crystal & space group & system & theory & remark & result \\
\hline
Mo$_{3}$Te$_{8}$W & P$\bar{6}$m2, hexagonal & -1.2% biaxial strain in the (0001) plane & rev-vdW-DF2 & - & E(ε) − E(0) 3.665 meV/atom; mean in-plane stress (negative in compression) -1.897 GPa \\
praseodymium(III) oxide & P$\bar{3}$m1, trigonal & +1% uniaxial strain along [0001] & SevenNet-0 (machine-learned potential) & - & E(ε) − E(0) 0.478 meV/atom; σ$_{uniaxial}$ (tensile > 0) 0.917 GPa \\
TiZn2 & P63/mmc & -1.5% uniaxial strain along [11-20] & PET-OMat-S (machine-learned potential) & - & E(ε) − E(0) 1.760 meV/atom; σ$_{uniaxial}$ (tensile > 0) -2.471 GPa \\
AlCaLiP$_{2}$ & Pmmm, orthorhombic & -2.25% biaxial strain in the (001) plane & PBE & doubtful & E(ε) − E(0) 0.884 meV/atom \\
CuNaO & I4/mmm, tetragonal & -3% uniaxial strain along [100] & CHGNet 0.3.0+D3(BJ) (machine-learned potential) & - & E(ε) − E(0) 1.835 meV/atom; σ$_{uniaxial}$ (tensile > 0) -1.343 GPa \\
barium iron tantalate & P4/mmm, tetragonal & -1.5% biaxial strain in the (001) plane & PET-OMat-S (machine-learned potential) & not the ground state & E(ε) − E(0) 6.189 meV/atom; mean in-plane stress (negative in compression) -4.902 GPa \\
Cu$_{2}$MnSn & Ama2, orthorhombic & +0.5% uniaxial strain along [100] & PET-OMat-S (machine-learned potential) & not the ground state & E(ε) − E(0) 0.143 meV/atom; σ$_{uniaxial}$ (tensile > 0) 0.614 GPa \\
In3Ga2N5 & Cm & +1.5% uniaxial strain along [010], other dimensions held & PBEsol & - & E(ε) − E(0) 2.345 meV/atom; σ$_{uniaxial}$ (tensile > 0) 3.793 GPa \\
N$_{2}$Sr$_{2}$Zn & I4/mmm, tetragonal & +2% biaxial strain in the (001) plane & PET-MAD-S 1.6 (machine-learned potential) & - & E(ε) − E(0) 6.297 meV/atom; mean in-plane stress (negative in compression) 2.540 GPa \\
BaO$_{9}$Sr$_{2}$Ti$_{3}$ & P4/mmm, tetragonal & +1.6% biaxial strain in the (001) plane, other dimensions held & rigid-ion Morse (force field) & - & E(ε) − E(0) 6.936 meV/atom; mean in-plane stress (negative in compression) 5.396 GPa \\
GeSi & P$\bar{3}$m1, trigonal & +2.4% biaxial strain in the (11-20) plane, other dimensions held & GFN1-xTB (tight binding) & - & E(ε) − E(0) 14.06 meV/atom; mean in-plane stress (negative in compression) 3.789 GPa \\
Bi-IV & Cmce & +1% biaxial strain in the (100) plane, other dimensions held & PBEsol & doubtful & E(ε) − E(0) 2.247 meV/atom \\
Mg$_{4}$Se$_{3}$Te & R3m, rhombohedral & -3% biaxial strain in the (0001) plane, other dimensions held & RPBE & - & E(ε) − E(0) 16.29 meV/atom; mean in-plane stress (negative in compression) -3.096 GPa \\
KLaO$_{6}$Ti$_{2}$ & P4/mmm, tetragonal & +1.2% biaxial strain in the (001) plane & PBEsol & - & E(ε) − E(0) 3.307 meV/atom; mean in-plane stress (negative in compression) 3.955 GPa \\
O$_{6}$ScY$_{3}$ & R3, rhombohedral & +1% biaxial strain in the (10-10) plane & PET-OMAD-S (machine-learned potential) & - & E(ε) − E(0) 1.961 meV/atom; mean in-plane stress (negative in compression) 2.287 GPa \\
BST50 & Cm, monoclinic & +1% biaxial strain in the (001) plane & MACE-MPA-0+D3(BJ) (machine-learned potential) & - & E(ε) − E(0) 1.187 meV/atom; mean in-plane stress (negative in compression) 1.639 GPa \\
BeLiP & P4/nmm, tetragonal & +0.5% biaxial strain in the (001) plane & LDA & - & E(ε) − E(0) 0.364 meV/atom; mean in-plane stress (negative in compression) 0.931 GPa \\
Mg$_{2}$S$_{6}$TiZr & R3, rhombohedral & -3% uniaxial strain along [11-20], other dimensions held & PET-OMAD-S (machine-learned potential) & - & E(ε) − E(0) 6.818 meV/atom; σ$_{uniaxial}$ (tensile > 0) -3.779 GPa \\
In$_{4}$NP$_{2}$Sb & P$\bar{4}$m2, tetragonal & +4.5% shear strain between [001] and [100] & PBEsol & - & E(ε) − E(0) 5.008 meV/atom; shear stress σ$_{s}$ 1.426 GPa \\
O$_{4}$SnTi & Pnc2, orthorhombic & -2.4% uniaxial strain along [010], other dimensions held & PBE & - & E(ε) − E(0) 5.965 meV/atom; σ$_{uniaxial}$ (tensile > 0) -6.506 GPa \\
MoNbSi$_{8}$W$_{2}$ & Cmmm, orthorhombic & +3% biaxial strain in the (100) plane, other dimensions held & PET-OMat-S (machine-learned potential) & - & E(ε) − E(0) 38.86 meV/atom; mean in-plane stress (negative in compression) 13.74 GPa \\
O$_{7}$TeZr$_{4}$ & Pmm2, orthorhombic & -1.2% uniaxial strain along [010] & PBEsol & - & E(ε) − E(0) 1.124 meV/atom; σ$_{uniaxial}$ (tensile > 0) -2.162 GPa \\
AsNa$_{6}$PSe$_{8}$ & P$\bar{4}$, tetragonal & +1.5% biaxial strain in the (001) plane, other dimensions held & PBEsol & - & E(ε) − E(0) 1.344 meV/atom; mean in-plane stress (negative in compression) 0.749 GPa \\
CGeSiSn & Cm, monoclinic & +3% biaxial strain in the (001) plane, other dimensions held & PET-MAD-S 1.6 (machine-learned potential) & - & E(ε) − E(0) 21.49 meV/atom; mean in-plane stress (negative in compression) 5.826 GPa \\